DFT results

## (110)-oriented Ga1 Pd1 Pt1 Sc1 surface [#216], top layer Ga1 Pd1 Pt1 Sc1, then Ga1 Pd1 Pt1 Sc1
DFT-r2SCAN results
isotropic surface stress f (tensile positive): 2.7 N/m

## (10$\bar{4}$)-oriented S2 Si1 Sr2 Te2 surface [#11], top layer Sr0.5Te0.5 (out of S2 Si1 Sr2 Te2), then half a layer of S2 Si1 Sr2 Te2, Sr1.5SiTe1.5S2 (out of S2 Si1 Sr2 Te2) and S2 Si1 Sr2 Te2
r²SCAN+rVV10 results
isotropic surface stress f (tensile positive): 0.2 N/m

## (010)-oriented O12 S3 V1 surface [#2], top layer O, then O and O
r²SCAN+rVV10 results
isotropic surface stress f (tensile positive): -0.1 N/m

## (10$\bar{1}$1)-oriented titanium monoarsenide surface [#194], top layer half a layer of As, then As and Ti
DFT-r2SCAN results
isotropic surface stress f (tensile positive): 0.7 N/m

## (110)-oriented Be1 Hg2 Te3 surface [#36], top layer Te, then HgBeTe
r²SCAN+rVV10 results
isotropic surface stress f (tensile positive): 0.2 N/m

## (101)-oriented Co1 Nb4 Si1 surface [#124], top layer 2 Nb, then CoSi
DFT-r2SCAN results
isotropic surface stress f (tensile positive): 2.4 N/m

## (100)-oriented Co1 Fe1 Sn4 surface [#97], top layer 2 Sn, then FeCo
DFT-r2SCAN results
isotropic surface stress f (tensile positive): 1.6 N/m

## (100)-oriented iron monoaluminide surface [#123], top layer half a layer of Fe, then Al
DFT-r2SCAN results
isotropic surface stress f (tensile positive): 2.2 N/m

## (010)-oriented Al4 Y5 surface [#12], top layer Al4 Y5, then Al4 Y5
DFT-r2SCAN results
isotropic surface stress f (tensile positive): 0.6 N/m

## (001)-oriented Ag4 F2 O1 surface [#12], top layer half a layer of O, then Ag
DFT-r2SCAN results
isotropic surface stress f (tensile positive): 0.4 N/m

## (20$\bar{1}$)-oriented La4 N2 S1 Se2 surface [#12], top layer half a layer of S, then La
DFT-r2SCAN results
isotropic surface stress f (tensile positive): 0.9 N/m

## (100)-oriented C$_{6}$H$_{8}$CdI$_{2}$N$_{4}$ surface [#15], top layer H, then C
r²SCAN+rVV10 results
isotropic surface stress f (tensile positive): 0.0 N/m

## (20$\bar{1}$)-oriented Ba3 Ga4 Si2 surface [#12], top layer Ga, then Ba
DFT-r2SCAN results
isotropic surface stress f (tensile positive): 0.9 N/m

## (100)-oriented Ge1 Mg1 Pt5 surface [#123], top layer half a layer of MgPt$_{2}$, then Pt$_{3}$Ge
DFT-r2SCAN results
isotropic surface stress f (tensile positive): 1.8 N/m

## SrVN2 [P21/c], (110) surface, ending in half a plane of V2N4 over SrV
DFT-r2SCAN results
isotropic surface stress f (tensile positive): 0.0 N/m

## (10$\bar{1}$1)-oriented D019 WIr$_{3}$ surface, top layer 2 Ir, then WIr
DFT-r2SCAN results
isotropic surface stress f (tensile positive): 4.7 N/m

## (102)-oriented Cd1 Te2 Zn1 surface [#122], top layer Te, then Cd$_{2}$Zn$_{2}$Te$_{2}$
r²SCAN+rVV10 results
isotropic surface stress f (tensile positive): 0.3 N/m

## Ag2GeTeS2 [Imm2], (010) surface, ending in Ag over S
r²SCAN+rVV10 results
isotropic surface stress f (tensile positive): -0.6 N/m

## (010)-oriented orthorhombic copper(II) sulphide surface, top layer Cu, then S, 2 Cu and 4 S
DFT-r2SCAN results
isotropic surface stress f (tensile positive): 0.0 N/m

## (3$\bar{2}$$\bar{1}$2)-oriented Co3 Mn4 surface [#148], top layer Co3 Mn4, then Co3 Mn4
DFT-r2SCAN results
isotropic surface stress f (tensile positive): -0.8 N/m

## (001)-oriented La1 P1 S1 surface [#62], top layer S, then S and La
DFT-r2SCAN results
isotropic surface stress f (tensile positive): 2.3 N/m

## (001)-oriented Co3 Ga2 Ge2 surface [#71], top layer half a layer of Co, then Ga
DFT-r2SCAN results
isotropic surface stress f (tensile positive): 0.5 N/m

## (001)-oriented niobium(IV) bromide surface [#12], top layer 2 Br, then Br
r²SCAN+rVV10 results
isotropic surface stress f (tensile positive): 0.0 N/m

## zinc-blende HgSe [F-43m], (100) surface, ending in half a plane of Hg over Se
r²SCAN+rVV10 results
isotropic surface stress f (tensile positive): 0.4 N/m

## (001)-oriented beta-K2SO4-type dirubidium tetrachlorocobaltate surface, top layer Rb, then 2 Cl, pattern: 2 of 2 that end so
r²SCAN+U+rVV10 results
isotropic surface stress f (tensile positive): 0.0 N/m

## (100)-oriented gold surface [#229], top layer Au, then Au
DFT-r2SCAN results
isotropic surface stress f (tensile positive): 0.5 N/m

## (110)-oriented Cr1 Ru2 Sn1 surface [#225], top layer Cr1 Ru2 Sn1, then Cr1 Ru2 Sn1
DFT-r2SCAN results
isotropic surface stress f (tensile positive): 2.8 N/m

## (111)-oriented Sb1 Se2 surface [#12], top layer Se, then Se and Sb
r²SCAN+rVV10 results
isotropic surface stress f (tensile positive): -0.2 N/m

## (10$\bar{1}$1)-oriented Pd3 Te2 surface [#155], top layer PdTe, then Pd
DFT-r2SCAN results
isotropic surface stress f (tensile positive): 0.9 N/m

## (101)-oriented Ni4 Sc5 Zr1 surface [#123], top layer Ni, then Sc and Ni
DFT-r2SCAN results
isotropic surface stress f (tensile positive): 0.5 N/m

## (10$\bar{1}$)-oriented In3 Sc2 Te6 Y1 surface [#12], top layer 2 Te, then Te
r²SCAN+rVV10 results
isotropic surface stress f (tensile positive): 0.3 N/m

## LaYTe3 [Cmcm], (011) surface, ending in Te over Te and Te
r²SCAN+rVV10 results
isotropic surface stress f (tensile positive): 1.5 N/m